{"formula": "tetragonal ZrGeO4", "sg": "I41/a", "case": "Ga on the Zr site, 1 out of 8", "xc": "SCAN+rVV10", "remark": "doubtful: it includes the strain energy of another functional's geometry", "substitutional energy [eV]": 9.19}
{"formula": "monoclinic ordered Sn0.125Si0.875C", "sg": "C2", "xc": "DFT-HSE06", "lattice constant a [Å]": 9.890, "b [Å]": 4.436, "lattice constant c [Å]": 8.857}
{"formula": "rhombohedral CoPtNi5(11-20) slab", "sg": "R3m", "case": "3.8 Å thick film", "xc": "PBEsol+DMFT", "max. long-lived d moment (PM state) [Bohr magnetons]": 1.619, "largest instantaneous d-electron local moment [Bohr magnetons]": 1.888, "quasiparticle mass renormalisation": 3.649}
{"formula": "famatinite (Cu3SbS4)", "case": "Ag on the Sb site, 1 out of 4", "xc": "r2SCAN-L", "remark": "doubtful: it includes the strain energy of another functional's geometry", "substitutional energy [eV]": 0.81}
{"formula": "EuVO4", "case": "(001)-cut slab, ~11 Å thick, outermost O replaced by S", "xc": "DFT-PBEsol", "calculated band gap [eV]": 0.00}
{"formula": "trigonal Ga6PSb5", "sg": "P3m1", "case": "neutral Sb vacancy (site 2 of 5), 36-atom cell, chemical potentials of the pure elements", "xc": "MACE-MPA-0+D3(BJ) (machine-learned potential)", "remark": "doubtful", "formation energy [eV]": 2.02}
{"formula": "tetragonal MgCN2(110) slab", "sg": "I-42d", "case": "12.6 Å thick film", "xc": "vdW-DF2", "remark": "doubtful: the cells may differ in a second way, such as a distortion that only some of them made, so their differences needn't come from the stated change", "VBM depth below vacuum [eV]": 6.53}
{"formula": "tetragonal Mn2FeGa", "sg": "P4/mmm", "case": "neutral antisite Mn on the Ga sublattice, 32-atom supercell", "xc": "DFT-PBEsol", "remark": "doubtful", "density of electronic states g(E) within roughly 0.4 eV on either side of the Fermi level [states/eV per atom]": 0.950, "spin polarisation of the electronic states near the Fermi level [%]": 9.94, "net spin magnetic moment per cell [Bohr magnetons]": 42.29, "maximum atom-resolved spin moment [Bohr magnetons]": 2.185}
{"formula": "TaMoS2Se2", "sg": "Pmc21", "case": "sheet, 1 layer", "xc": "HSE06+D3(BJ)", "density of electronic states g(E) within roughly 0.2 eV on either side of the Fermi level [states/eV per atom]": 0.299}
{"formula": "tetragonal CuMn4GaSe8", "sg": "I-4m2", "case": "neutral N interstitial, 28-atom cell, chemical potentials of the pure elements", "xc": "PET-OMat-S (machine-learned potential)", "formation energy [eV]": 2.27}
{"formula": "YPd2Sn2", "sg": "P4/nmm", "case": "(100) surface, 8.8 Å film", "xc": "r2SCAN+SOC", "vacuum work function [eV]": 4.35}
{"formula": "SnPt2STe2Se3", "sg": "Cm", "xc": "rVV10", "remark": "doubtful: it relaxed to a cell whose proportions differ from the given one's by over 8%", "density of electronic states g(E) within roughly 0.4 eV on either side of the Fermi level [states/eV per atom]": 0.262, "mixing enthalpy with respect to Cm SnPt2SSe5 and Cm SnPt2STe5 [meV/atom]": 0.419}